Calculated properties

- orthorhombic ScZr2AgCu2Al3 in Amm2: HSE06 hybrid DFT calculated E_gap 0.00 eV
- LN-type ZnTiO3, -0.8% uniaxial strain along [1-100]: DD-RSH-CAM calculated E_gap 5.82 eV; vs observed: unstrained ZnTiO3 (R-3): band gap = 3.1 eV
- rhombohedral Cs2Rb2CdP2 in R-3m, on the lattice of Cs2K2CdP2: DD-r²SCANH calculated E_gap 1.86 eV
- orthorhombic MnPt5 in Cmmm: SCAN+rVV10 calculated E_gap 0.00 eV